DFT results

When CoRh (P4/mmm, #123) (m/n superlattice, m = 1, n = 1) is calculated with PET-OMat-S (machine-learned potential), the bulk modulus is 68 GPa.
We ran DFT (r2SCAN) on NaAgCl2 (P4/nmm, #129) (m/n superlattice, m = 4, n = 4) and found that its energy of formation is -1.36 eV/atom.
When SiGeO4 (Cmmm) (1 + 1 superlattice) is calculated with PBE+D3(BJ), the calculated band gap is 2.56 eV.
We ran DFT (PBE) on In2GaAlSb2As2 (Pm, #6) (m/n superlattice, m = 1, n = 1) and found that its volume is 29.8 Å³/atom.
When MgZnSnSiO6 (R3, #146) (m/n superlattice, m = 1, n = 1) is calculated with rigid-ion Morse (force field), the bulk modulus is 213 GPa.
We ran DFT (PBE) on TiRuPtCu (Pmmm, #47) (remark: doubtful: it includes the strain energy of another functional's geometry) and found that its energy of formation is -0.46 eV/atom.
We ran GFN1-xTB (tight binding) on InGa2AlAs2P2 (Pm, #6) (m/n superlattice, m = 1, n = 1) and found that its volume is 23.2 Å³/atom.
We ran DFT (PBE) on cubic AlP and found that its hole mass (harmonic mean over directions) is 0.346 m_e.
We ran rev-vdW-DF2 on HfZrSn2S4Se4 (P3m1, #156) (m/n superlattice, m = 2, n = 2) and found that its energy of formation is -1.00 eV/atom.
We ran DFT (PBEsol) on CoPtSi2 (P4mm, #99) and found that its energy of formation is -0.57 eV/atom.
When a nanosheet of GaTe (parallel bilayer, Te-on-Te stacking) is calculated with PBE+D3(BJ), the lattice constant a is 4.070 Å, the mean distance to the nearest neighbour is 2.564 Å, the height between the outermost atoms is 14.13 Å and the spacing of the two layers' centres is 9.107 Å.
We ran PET-OMAD-S+D3(BJ) (machine-learned potential) on CsCaCl3 (P63/mmc) and found that its volume is 29.4 Å³/atom.
We ran DFT (PBE) on TiSnO4 (P-42_1m, #113) (m/n superlattice, m = 2, n = 2) and found that its shear modulus (Hill average) is 94.33 GPa, its Young's modulus (Hill average) is 242.8 GPa, its Poisson's ratio (Hill average) is 0.287, its longitudinal speed of sound in a polycrystal is 7.578 km/s, its transverse speed of sound in a polycrystal is 4.142 km/s and its elastic Debye temperature is 607.4 K.
We ran DFT (r2SCAN) on a sheet of WTe2 and found that its calculated smallest direct gap is 1.194 eV.
When CuAu-ordered GaInP2 (P-4m2, #115) is calculated with MS2, the energy of formation is -0.31 eV/atom.
When AgCuNiIn (P4/mmm) (1 + 1 superlattice) is calculated with DFT (PBE), the bulk modulus is 112 GPa.